First-principles data

| formula | symmetry | functional | electronic density of states near the Fermi level (within about 0.2 eV) [states/eV per atom] | degree of spin polarisation around E_F [%] | maximum atom-resolved spin moment [Bohr magnetons] |
|---|---|---|---|---|---|
| NiFe7N2 | No. 123 | RPBE | 0.795 | -65.46 | 2.916 |